crystal & system & functional & remark & result \\
\hline
non-crystalline Ga-Zn oxide of metal composition Ga:Zn = 1:2 & O atom (bonded to 1 Ga and 3 Zn; 3.43 Å from the defect) at an O vacancy with one H 2.4 Å away (charge -1; as H on metal; the missing O was bonded to 1 Ga and 3 Zn; the metals nearest to the vacant site are Zn at 1.6 Å, Ga at 1.8 Å, Zn at 2.0 Å, Zn at 2.5 Å and Zn at 3.5 Å) & LAK on r2SCAN geometries & such values missed their lab check; a learned potential made the glass; metals trap two of the electrons, and in HSE06 such forms are almost never as stable as charge +1 & C_Q(¹⁷O) -3.19 MHz \\
non-crystalline In-Ga oxide of metal composition In:Ga = 1:2 & O atom (bonded to 3 Ga; 2.85 Å from the defect) at an O vacancy holding one H (charge +1; as H on metal; the missing O was bonded to 1 In and 2 Ga; nearest metals Ga at 1.7 Å, In at 2.2 Å, Ga at 2.4 Å, In at 3.2 Å and Ga at 3.6 Å) & HSE06 on r2SCAN geometries & such values missed their lab check; a learned potential made the glass & C_Q(¹⁷O) 4.61 MHz \\
In-Ga-Zn oxide (amorphous, 1:4:1 metal atomic ratio) & O atom (bonded to 3 Ga; 3.51 Å from the defect) at interstitial H (charge -1; as a hydroxyl; nearest metals Ga at 2.3 Å, Ga at 2.4 Å, Ga at 2.6 Å, Ga at 2.7 Å and Ga at 2.8 Å) & r²SCAN & such values missed their lab check; a learned potential made the glass; metals trap two of the electrons, and in HSE06 such forms are almost never as stable as charge +1; includes a lasting rearrangement of the glass & C_Q(¹⁷O) 3.53 MHz; η (EFG) 0.54 \\
non-crystalline In-Zn oxide of metal composition In:Zn = 2:1 & O atom (bonded to 3 In and 1 Zn; 3.17 Å from the defect) at an O vacancy holding one H (charge +1; as H on metal; the missing O was bonded to 3 In; nearest metals In at 2.0 Å, In at 2.3 Å, In at 2.4 Å, In at 3.1 Å and In at 3.2 Å) & HSE06 on r2SCAN geometries & such values missed their lab check; a learned potential made the glass; the structure isn't a minimum in HSE06 & C_Q(¹⁷O) -2.27 MHz \\
In-Ga-Zn oxide (amorphous, 5:1:6 metal atomic ratio) & O atom (bonded to 3 In and 1 Zn; 3.26 Å from the defect) at an O vacancy holding one H (charge -1; as H on metal; the missing O was bonded to 3 In and 1 Zn; nearest metals Zn at 1.7 Å, In at 1.9 Å, In at 2.7 Å, Zn at 3.1 Å and In at 3.2 Å) & LAK on r2SCAN geometries & such values missed their lab check; a learned potential made the glass; metals trap two of the electrons, and in HSE06 such forms are almost never as stable as charge +1 & C_Q(¹⁷O) -1.64 MHz \\
In-Ga-Zn oxide (amorphous, 3:2:1 metal atomic ratio) & O atom (bonded to 1 In, 2 Ga and 1 Zn at 1.88 to 2.25 Å), defect-free quenched configuration #5 & r²SCAN & such values missed their lab check; a learned potential made the glass & C_Q(¹⁷O) 3.71 MHz; η (EFG) 0.34 \\
In-Ga-Zn oxide (amorphous, 3:1:1 metal atomic ratio) & O atom (bonded to 3 In and 1 Ga; to 3 In without the defect; 3.43 Å from the defect) at interstitial H (charge -1; as a hydroxyl; nearest metals Zn at 2.4 Å, Zn at 2.7 Å, In at 2.7 Å, In at 2.9 Å and In at 2.9 Å) & r²SCAN & such values missed their lab check; a learned potential made the glass; metals trap two of the electrons, and in HSE06 such forms are almost never as stable as charge +1; includes a lasting rearrangement of the glass & C_Q(¹⁷O) 2.93 MHz; η (EFG) 0.53 \\
non-crystalline Ga-Zn oxide of metal composition Ga:Zn = 2:1 & O atom (of a hydroxyl; neighbours Ga at 1.86 Å (which has 5 O), Ga at 1.93 Å (5 O); H at 0.994 Å; 0.99 Å from the defect) at interstitial H (charge -1; as a hydroxyl; nearest metals Ga at 2.4 Å, Ga at 2.4 Å, Ga at 2.7 Å, Zn at 2.8 Å and Ga at 3.1 Å) & r²SCAN & such values missed their lab check; a learned potential made the glass; metals trap two of the electrons; includes a lasting rearrangement of the glass & C_Q(¹⁷O) 5.97 MHz; η (EFG) 0.74 \\
Ga$_2$O$_3$ (amorphous) & O atom (bonded to 3 Ga; 3.32 Å from the defect) at an O vacancy (charge 0; the missing O was bonded to 3 Ga; nearest metals Ga at 1.4 Å, Ga at 1.7 Å, Ga at 2.3 Å, Ga at 3.3 Å and Ga at 3.4 Å) & r²SCAN & such values missed their lab check; a learned potential made the glass; includes a lasting rearrangement of the glass & C_Q(¹⁷O) 5.54 MHz; η (EFG) 0.24 \\
non-crystalline In-Ga oxide of metal composition In:Ga = 3:1 & O atom (bonded to 3 In and 1 Ga; 3.71 Å from the defect) at interstitial H (charge +1; as a hydroxyl; nearest metals In at 2.6 Å, Ga at 2.6 Å, Ga at 2.7 Å, In at 2.9 Å and In at 2.9 Å) & HSE06 on r2SCAN geometries & such values missed their lab check; a learned potential made the glass & C_Q(¹⁷O) -2.88 MHz \\
non-crystalline In-Zn oxide of metal composition In:Zn = 1:2 & O atom (bonded to 2 In and 2 Zn; 2.99 Å from the defect) at interstitial H (charge -1; as H on metal; nearest metals Zn at 1.6 Å, Zn at 1.8 Å, Zn at 2.5 Å, In at 2.9 Å and Zn at 3.3 Å) & HSE06 on r2SCAN geometries & such values missed their lab check; a learned potential made the glass; usually not the lowest form at this charge & C_Q(¹⁷O) 1.57 MHz \\
In-Ga-Zn oxide (amorphous, 5:1:3 metal atomic ratio) & O atom (bonded to 1 Ga and 3 Zn; 2.88 Å from the defect) at an O vacancy (charge +2; the missing O was bonded to 2 In and 2 Zn; nearest metals In at 2.1 Å, Zn at 2.4 Å, In at 2.6 Å, Zn at 2.8 Å and Zn at 2.8 Å) & HSE06 on r2SCAN geometries & such values missed their lab check; a learned potential made the glass; includes a lasting rearrangement of the glass & C_Q(¹⁷O) -1.44 MHz \\
In$_2$O$_3$ (amorphous) & O atom (bonded to 4 In; 3.82 Å from the defect) at interstitial H (charge -1; as a hydroxyl; nearest metals In at 2.5 Å, In at 2.7 Å, In at 2.8 Å, In at 2.9 Å and In at 2.9 Å) & r²SCAN & such values missed their lab check; a learned potential made the glass; it may ionize in a larger cell; metals trap two of the electrons, and in HSE06 such forms are almost never as stable as charge +1; includes a lasting rearrangement of the glass & C_Q(¹⁷O) 1.26 MHz; η (EFG) 0.81 \\
non-crystalline In-Zn oxide of metal composition In:Zn = 1:3 & O atom (bonded to 1 In and 3 Zn; 2.70 Å from the defect) at an O vacancy (charge +2; the missing O was bonded to 2 In and 2 Zn; nearest metals Zn at 2.3 Å, Zn at 2.4 Å, In at 2.5 Å, In at 2.6 Å and Zn at 2.9 Å) & r²SCAN & such values missed their lab check; a learned potential made the glass & C_Q(¹⁷O) 1.89 MHz; η (EFG) 0.70 \\
amorphous In-Ga-Zn oxide (In:Ga:Zn = 1:3:2) & O atom (bonded to 1 In, 1 Ga and 1 Zn; 3.64 Å from the defect) at an O vacancy (charge +2; the missing O was bonded to 2 In and 1 Ga; nearest metals In at 2.2 Å, Ga at 2.8 Å, In at 3.0 Å, Zn at 3.2 Å and Ga at 3.3 Å) & r²SCAN & such values missed their lab check; a learned potential made the glass & C_Q(¹⁷O) 4.42 MHz; η (EFG) 0.59 \\
In-Ga-Zn oxide (amorphous, 1:2:1 metal atomic ratio) & O atom (bonded to 2 Ga and 1 Zn; 3.48 Å from the defect) at an O vacancy with one H 3.3 Å away (charge -1; as H on metal; the missing O was bonded to 2 Ga and 1 Zn; the metals nearest to the vacant site are In at 1.5 Å, Ga at 1.8 Å, Zn at 2.1 Å, In at 3.2 Å and Ga at 3.3 Å) & r²SCAN & such values missed their lab check; a learned potential made the glass; metals trap two of the electrons, and in HSE06 such forms are almost never as stable as charge +1 & C_Q(¹⁷O) 5.47 MHz; η (EFG) 0.56 \\
non-crystalline Ga-Zn oxide of metal composition Ga:Zn = 1:1 & O atom (bonded to 2 Ga and 1 Zn; 3.69 Å from the defect) at an O vacancy (charge +2; the missing O was bonded to 2 Ga and 1 Zn; nearest metals Ga at 2.0 Å, Ga at 2.1 Å, Zn at 2.5 Å, Ga at 3.3 Å and Ga at 3.4 Å) & LAK on r2SCAN geometries & such values missed their lab check; a learned potential made the glass & C_Q(¹⁷O) 4.58 MHz \\
non-crystalline In-Ga oxide of metal composition In:Ga = 1:1 & O atom (bonded to 2 In and 2 Ga; 3.71 Å from the defect) at an O vacancy holding one H (charge -1; as H on metal; the missing O was bonded to 3 In and 1 Ga; nearest metals In at 1.6 Å, Ga at 1.7 Å, In at 2.4 Å, In at 2.4 Å and Ga at 3.6 Å) & HSE06 on r2SCAN geometries & such values missed their lab check; a learned potential made the glass; metals trap two of the electrons, and in HSE06 such forms are almost never as stable as charge +1 & C_Q(¹⁷O) 3.34 MHz \\
amorphous In-Ga-Zn oxide (In:Ga:Zn = 2:3:1) & O atom (bonded to 1 In, 1 Ga and 1 Zn; 2.67 Å from the defect) at an O vacancy holding one H (charge +1; as H on metal; the missing O was bonded to 1 In, 2 Ga and 1 Zn; nearest metals Ga at 1.8 Å, Zn at 2.2 Å, In at 2.4 Å, Ga at 3.1 Å and Zn at 3.5 Å) & HSE06 on r2SCAN geometries & such values missed their lab check; a learned potential made the glass; includes a lasting rearrangement of the glass & C_Q(¹⁷O) 5.57 MHz \\
non-crystalline Ga-Zn oxide of metal composition Ga:Zn = 5:1 & O atom (bonded to 3 Ga; 3.57 Å from the defect) at interstitial H (charge +1; as a hydroxyl; nearest metals Ga at 2.3 Å, Ga at 2.4 Å, Ga at 2.6 Å, Zn at 2.6 Å and Ga at 3.1 Å) & LAK on r2SCAN geometries & such values missed their lab check; a learned potential made the glass & C_Q(¹⁷O) 5.58 MHz \\
non-crystalline In-Zn oxide of metal composition In:Zn = 1:5 & O atom (bonded to 4 Zn at 1.94 to 2.00 Å) (the highest in coupling of 3 such), defect-free quenched configuration #3 & HSE06 on r2SCAN geometries & such values missed their lab check; a learned potential made the glass & C_Q(¹⁷O) 2.93 MHz \\
In-Ga-Zn oxide (amorphous, 10:1:1 metal atomic ratio) & O atom (bonded to 3 In; 1.79 Å from the defect) at interstitial H (charge +1; as a hydroxyl; nearest metals Zn at 2.5 Å, In at 2.8 Å, In at 2.9 Å, In at 3.0 Å and In at 3.0 Å) & HSE06 on r2SCAN geometries & such values missed their lab check; a learned potential made the glass; the structure isn't a minimum in HSE06; includes a lasting rearrangement of the glass & C_Q(¹⁷O) -4.21 MHz \\
non-crystalline In-Ga oxide of metal composition In:Ga = 2:1 & O atom (bonded to 4 In at 2.11 to 2.22 Å), defect-free quenched configuration #5 & HSE06 on r2SCAN geometries & such values missed their lab check; a learned potential made the glass & C_Q(¹⁷O) -1.53 MHz \\
non-crystalline In-Zn oxide of metal composition In:Zn = 1:1 & O atom (of a hydroxyl; neighbours Zn at 2.06 Å (which has 5 O), Zn at 2.14 Å (6 O), In at 2.18 Å (6 O); H at 0.972 Å; 0.97 Å from the defect) at interstitial H (charge +1; as a hydroxyl; nearest metals Zn at 2.5 Å, Zn at 2.5 Å, Zn at 2.5 Å, In at 2.7 Å and In at 2.8 Å) & LAK on r2SCAN geometries & such values missed their lab check; a learned potential made the glass; includes a lasting rearrangement of the glass & C_Q(¹⁷O) -6.68 MHz; η (EFG) 0.05 \\
amorphous In-Ga-Zn oxide (In:Ga:Zn = 1:1:2) & O atom (bonded to 1 In, 1 Ga and 2 Zn; 2.98 Å from the defect) at an O vacancy holding one H (charge -1; as H on metal; the missing O was bonded to 2 In and 2 Zn; nearest metals Zn at 1.9 Å, In at 2.1 Å, Zn at 2.7 Å, In at 3.0 Å and Ga at 3.2 Å) & HSE06 on r2SCAN geometries & such values missed their lab check; a learned potential made the glass; metals trap two of the electrons, and in HSE06 such forms are almost never as stable as charge +1 & C_Q(¹⁷O) -2.28 MHz \\
In-Ga-Zn oxide (amorphous, 1:3:6 metal atomic ratio) & O atom (bonded to 2 Ga and 2 Zn; to 1 Ga and 2 Zn without the defect; 3.21 Å from the defect) at interstitial H (charge -1; as a hydroxyl; nearest metals Zn at 2.2 Å, Zn at 2.4 Å, Ga at 2.4 Å, Zn at 2.7 Å and Zn at 2.8 Å) & HSE06 on r2SCAN geometries & such values missed their lab check; a learned potential made the glass; metals trap two of the electrons, and in HSE06 such forms are almost never as stable as charge +1; includes a lasting rearrangement of the glass & C_Q(¹⁷O) 1.53 MHz \\
In-Ga-Zn oxide (amorphous, 2:1:3 metal atomic ratio) & O atom (bonded to 1 In and 2 Zn; 3.13 Å from the defect) at interstitial H (charge +1; as a hydroxyl; nearest metals In at 2.5 Å, Zn at 2.6 Å, In at 2.6 Å, Zn at 2.7 Å and Zn at 2.8 Å) & LAK on r2SCAN geometries & such values missed their lab check; a learned potential made the glass & C_Q(¹⁷O) 3.68 MHz \\
a-InGaZnO$_4$ (cooling rate 3 K/ps) & O atom (bonded to 3 In; 3.23 Å from the defect) at interstitial H (charge +1; as a hydroxyl; nearest metals Ga at 2.4 Å, Zn at 2.5 Å, In at 2.6 Å, In at 3.1 Å and Zn at 3.1 Å) & LAK on r2SCAN geometries & such values missed their lab check; a learned potential made the glass & C_Q(¹⁷O) 4.29 MHz \\
amorphous In-Ga-Zn oxide (In:Ga:Zn = 3:1:2) & O atom (bonded to 3 In and 1 Zn; 3.67 Å from the defect) at an O vacancy with one H 3.3 Å away (charge -1; as H on metal; the missing O was bonded to 3 In and 1 Zn; the metals nearest to the vacant site are In at 1.7 Å, In at 2.1 Å, In at 2.5 Å, In at 2.7 Å and Zn at 3.7 Å) & r²SCAN & such values missed their lab check; a learned potential made the glass; it may ionize in a larger cell; metals trap two of the electrons, and in HSE06 such forms are almost never as stable as charge +1 & C_Q(¹⁷O) -2.71 MHz; η (EFG) 0.76 \\
non-crystalline In-Ga oxide of metal composition In:Ga = 1:5 & O atom (bonded to 3 Ga; 2.57 Å from the defect) at an O vacancy with two H 4.0 and 5.8 Å away (charge +2; as one H on metal and a hydroxyl; the missing O was bonded to 3 Ga; the metals nearest to the vacant site are Ga at 2.1 Å, Ga at 2.2 Å, Ga at 2.6 Å, Ga at 2.8 Å and Ga at 3.0 Å) & LAK on r2SCAN geometries & such values missed their lab check; a learned potential made the glass; includes a lasting rearrangement of the glass & C_Q(¹⁷O) 4.97 MHz \\
non-crystalline In-Zn oxide of metal composition In:Zn = 5:1 & O atom (bonded to 4 In; 2.45 Å from the defect) at an O vacancy (charge +2; the missing O was bonded to 3 In and 1 Zn; nearest metals In at 2.2 Å, In at 2.3 Å, Zn at 2.7 Å, In at 2.7 Å and In at 3.4 Å) & HSE06 on r2SCAN geometries & such values missed their lab check; a learned potential made the glass & C_Q(¹⁷O) 2.88 MHz \\
In-Ga-Zn oxide (amorphous, 4:1:1 metal atomic ratio) & O atom (bonded to 1 In, 1 Ga and 1 Zn; 3.74 Å from the defect) at an O vacancy with one H 3.2 Å away (charge -1; as H on metal; the missing O was bonded to 2 In, 1 Ga and 1 Zn; the metals nearest to the vacant site are Ga at 1.5 Å, In at 1.9 Å, In at 2.1 Å, Ga at 3.7 Å and In at 3.8 Å) & HSE06 on r2SCAN geometries & such values missed their lab check; a learned potential made the glass; it may ionize in a larger cell; metals trap two of the electrons, and in HSE06 such forms are almost never as stable as charge +1; includes a lasting rearrangement of the glass & C_Q(¹⁷O) 3.45 MHz \\